DFT results

* AgW in Pm-3m, at 12 GPa: DFT-r2SCAN volume per atom 15.6 Å3/atom
* Al2CaIn2SrTe8 in P422: mBJ direction-averaged hole mass mh (harmonic mean) 0.633 m0
* CSc6 in P-31m: SOGGA formation enthalpy -0.13 eV atom⁻¹
* Ag3CoNi12 in P4/mmm: PBEsol+DMFT long-time d-shell moment in the paramagnet (maximum over sites) 1.349 μB, largest unscreened (instantaneous) d-shell local moment 1.758 μB, quasiparticle mass renormalisation 2.741
* Co4Ag3 in I4/mmm: DFT-r2SCAN (remark: doubtful: it relaxed to a cell whose proportions differ from the given one's by over 8%) net magnetic moment μ 1.09 μ_B/atom
* Ba2GeTe4 in P21/m: DFT-PBEsol volume per atom 36.5 Å3/atom
* Mn2Ru3Pt2Ni3 in P4/mmm: PET-OMat-S (machine-learned potential) bulk modulus B0 215 GPa
* AgSmTe2 in R-3m: DFT-PBEsol N(E) within ~0.2 eV of EF 3.241 states/eV per atom, mean Fermi speed 0.706 10⁵ m/s, spin polarisation in the vicinity of the Fermi level 85.82 %, highest spin moment of any atom 5.350 μB